Crystal  Symmetry  System  Method  Remark  Result
SO2  Aea2  -  LDA  -  lowest optical phonon frequency at Γ (imaginary shown as negative) 74.29 cm-1
LiC2S2  C2/m  -  r2SCAN  -  lowest optical phonon frequency at Γ (imaginary shown as negative) 53.36 cm-1; average high-frequency dielectric constant 4.843; direction-averaged n(0) 2.201
lithium scandium nickel silicide LiScNiSi  F-43m  -  HSE06  -  lowest optical phonon frequency at Γ (imaginary shown as negative) 212.9 cm-1
V-Ni-Pt compound V6NiPt  Pm-3  with the lattice vectors of Ta6NiPt  r2SCAN  -  lowest optical phonon frequency at Γ (imaginary shown as negative) 66.51 cm-1
silver cadmium indium sulfide AgCd2InS4  I-42m  -  HSE06  -  lowest optical phonon frequency at Γ (imaginary shown as negative) 47.54 cm-1
sodium bismuth zirconium oxide NaBiZr2O6  Imm2  -  r2SCAN  -  lowest optical phonon frequency at Γ (imaginary shown as negative) 17.46 cm-1; average high-frequency dielectric constant 4.992; direction-averaged n(0) 2.234
cesium rubidium bismuth fluoride CsRb2BiF6  R3  -  CAM-B3LYP  -  lowest optical phonon frequency at Γ (imaginary shown as negative) 60.46 cm-1
La2GaAl  R3m  -  HSE06+D3(BJ)  -  lowest optical phonon frequency at Γ (imaginary shown as negative) 97.03 cm-1
Ca2BiTaO6  R-3  -  SevenNet-0 (machine-learned potential)  -  lowest optical phonon frequency at Γ (imaginary shown as negative) 83.26 cm-1
Y-Au-Ag compound YAu4Ag2  I4/mmm  -  PBEsol  -  lowest optical phonon frequency at Γ (imaginary shown as negative) 48.58 cm-1; ρ_ph(300 K) in the ab plane 22.86 μΩ·cm; c-axis ρ_e-ph at room temperature 24.86 μΩ·cm; λ_ep 0.486; mean free path of electrons at room temperature 6.212 nm
Zn6HgSe3Te4  R3m  -  MACE-MPA-0 (machine-learned potential)  -  lowest optical phonon frequency at Γ (imaginary shown as negative) 19.25 cm-1
Ta-Nb-Au-In compound TaNb2Au6In3  Cmmm  -  PBEsol  -  lowest optical phonon frequency at Γ (imaginary shown as negative) 63.17 cm-1
lanthanum silver telluride LaAgTe  P4/nmm  +1.5% [100] uniaxial strain, lateral dimensions fixed  r2SCAN  -  lowest optical phonon frequency at Γ (imaginary shown as negative) 31.55 cm-1
Ti-Rh-Ni compound Ti2RhNi  P4/mmm  -  PBEsol  -  lowest optical phonon frequency at Γ (imaginary shown as negative) 78.19 cm-1
GeAs2Te4  R-3m  -3.6% uniaxial strain along [1-100]  r2SCAN+rVV10  -  lowest optical phonon frequency at Γ (imaginary shown as negative) -69.09 cm-1
KCl2F  P4/mmm  with the lattice vectors of RbCl2F  LDA  -  lowest optical phonon frequency at Γ (imaginary shown as negative) 60.04 cm-1; average high-frequency dielectric constant 3.279; direction-averaged n(0) 1.811; birefringence Δn (n_e − n_o) 0.897
Ca2AsPS6  R3  -  MACE-MPA-0+D3(BJ) (machine-learned potential)  -  lowest optical phonon frequency at Γ (imaginary shown as negative) 58.16 cm-1
Li-Au-Cu compound Li2AuCu3  P4/mmm  -  MACE-MPA-0 (machine-learned potential)  -  lowest optical phonon frequency at Γ (imaginary shown as negative) 87.58 cm-1
Hf-Cu-Zn-Al compound HfCu4ZnAl2  P4/mmm  -  MACE-MPA-0 (machine-learned potential)  -  lowest optical phonon frequency at Γ (imaginary shown as negative) 69.55 cm-1
Si3C  Imm2  (001)-plane biaxial strain: -4.5%  PBEsol  -  lowest optical phonon frequency at Γ (imaginary shown as negative) 34.44 cm-1
Cu-Zn-Ga compound CuZn2Ga  P63/mmc  -  PBEsol  -  lowest optical phonon frequency at Γ (imaginary shown as negative) 42.19 cm-1
lanthanum platinum iodide LaPtI  P-3m1  -  rVV10  -  lowest optical phonon frequency at Γ (imaginary shown as negative) 44.49 cm-1
MgZnSSe  R3m  -  PBEsol  -  lowest optical phonon frequency at Γ (imaginary shown as negative) 67.42 cm-1; orientation-averaged phonon thermal conductivity at room temperature 14.14 W/(m K); κ_lat ⊥ c at room temperature 15.23 W/(m K); κ_L,c(300 K) 11.97 W/(m K); mean κ_lat of the monoisotopic crystal at room temperature 14.77 W/(m K)
antiperovskite Sr3SnO  Pm-3m  +1.6% [001] uniaxial strain, lateral dimensions fixed  AM05  -  lowest optical phonon frequency at Γ (imaginary shown as negative) 79.54 cm-1
LuSbI6  C2  -1% biaxial strain in the (001) plane  rVV10  -  lowest optical phonon frequency at Γ (imaginary shown as negative) 36.26 cm-1
Ni-In-Sn compound Ni3InSn2  P6/mmm  (0001)-plane biaxial strain: +3%  HSE06  -  lowest optical phonon frequency at Γ (imaginary shown as negative) 82.75 cm-1
Ga2Al2PAs3  Fmm2  -  r2SCAN  -  lowest optical phonon frequency at Γ (imaginary shown as negative) 97.52 cm-1; average high-frequency dielectric constant 9.349; direction-averaged n(0) 3.058
ruthenium nickel rhodium phosphide Ru4NiRh3P4  P-43m  -  PBEsol  -  lowest optical phonon frequency at Γ (imaginary shown as negative) 84.24 cm-1
strontium calcium bromide SrCaBr2  R-3m  +3% [1-100] uniaxial strain, lateral dimensions fixed  BLYP  -  lowest optical phonon frequency at Γ (imaginary shown as negative) 12.48 cm-1
strontium iron tantalum oxide Sr2FeTaO6  Fm-3m  -  PET-OMat-S (machine-learned potential)  not the ground state  lowest optical phonon frequency at Γ (imaginary shown as negative) -85.31 cm-1
BaCuAlSi2  I-4m2  -  HISS  -  lowest optical phonon frequency at Γ (imaginary shown as negative) -32.41 cm-1
InPbS3  P-31m  -  HSE06+D3(BJ)  -  lowest optical phonon frequency at Γ (imaginary shown as negative) 25.43 cm-1